{"compound": "IrZrSb", "space_group": "F-43m", "method": "PET-OMAD-S (machine-learned potential)", "G_Hill [GPa]": 59.33, "modulus of elasticity (Hill average) [GPa]": 159.7, "C11 [GPa]": 238.6, "C12 [GPa]": 139.1, "C44 [GPa]": 66.71, "polycrystalline Poisson's ratio ν (Hill average)": 0.345}
{"compound": "Sn3Ga3Au2CuZr3", "space_group": "P-1", "system": "-2% biaxial strain in the (010) plane", "method": "PET-MAD-S 1.6 (machine-learned potential)", "V/N [Å^3/atom]": 18.3}
{"compound": "Ti3Zr3Ge2As", "space_group": "P-62m", "system": "+1% biaxial strain in the (0001) plane", "method": "DFT-r2SCAN", "density of states within about 0.2 eV of the Fermi energy [states/eV per atom]": 0.359, "strain energy per atom [meV/atom]": 2.181, "mean in-plane stress σ∥ (positive = tensile) [GPa]": 2.161}
{"compound": "CrTiWN3", "space_group": "P3m1", "method": "TM", "density of states within about 0.2 eV of the Fermi energy [states/eV per atom]": 0.428}